In$_{16}$SnAs$_{15}$ [I-43m], treated as non-magnetic
functional: r2SCAN+rVV10
atomic volume: 28.5 A^3/atom

Mn2Ni2GeSi [Pmn21]
functional: r²SCAN
calculated energy gap: 0.00 eV

MgIn$_{2}$GeN$_{4}$ [I-42m]
functional: HSE06
calculated direct gap E$_{g}$^dir: 1.98 eV

Cu4MnSe4 [I-42m]
functional: r2SCAN+rVV10
density: 6.05 g/cc
energy relative to competing phases: 31 meV/atom
cohesive energy E$_{c}$: 3.74 eV per atom
electronic DOS g(E$_{F}$): 0.47 per eV per atom

ordered Ga$_{0.75}$Al$_{0.25}$P [I-42m], substitutional Cd impurity at the Ga site
functional: the study of a defect (r2SCAN, against HSE06's band edges)
ΔH$_{f}$ of the defect at E$_{F}$ = E$_{VBM}$ + E$_{g}$/2 in its most favorable growth limit: 0.43 eV
mid-gap defect formation energy minimised over sites and allowed chemical potentials: 0.43 eV

K$_{4}$CaF$_{6}$ [R-3c]
functional: r²SCAN
magnetic moment: 0.00 μ_B/atom

Ag$_{6}$HfF$_{12}$ [R-3]
functional: r2SCAN+rVV10
density: 6.15 g/cc
energy relative to competing phases: 50 meV/atom
cohesive energy E$_{c}$: 3.88 eV per atom
electronic DOS g(E$_{F}$): 0.43 per eV per atom

Sr$_{23}$MgNb$_{4}$O$_{32}$ [Cm]
functional: r²SCAN
atomic volume: 16.9 A^3/atom

Pt$_{7}$MoN$_{16}$ [R-3]
functional: r²SCAN
atomic volume: 9.5 A^3/atom

Ca$_{5}$MnO$_{6}$ [C2/m], neutral O-site vacancy, oxygen-rich environment
functional: r2SCAN+U
formation energy: 6.61 eV

Mg$_{2}$Al$_{2}$S$_{5}$ [P-3m1]
functional: GW (G0W0@r2SCAN)
calculated energy gap: 3.87 eV

La$_{4}$Zn$_{2}$O [I4/mmm]
functional: r²SCAN
magnetic moment: 0.00 μ_B/atom